DFT results

At the r²SCAN+rVV10 level, a free-standing (011) slab of polar orthorhombic (Pca21) Hf0.5Zr0.5O2 with 8 cation layers (alternating hafnium and zirconium planes, polar along c, strained -1.5% in both in-plane directions, both faces bare) (remark: not checked against measurements; it may have no barrier to the lower form; only metastable) shows a mean bond length in cation layer 7 (counted from the polarization's positive face) of 2.113 Å and a mean bond length in cation layer 8 (counted from the polarization's positive face) of 2.078 Å.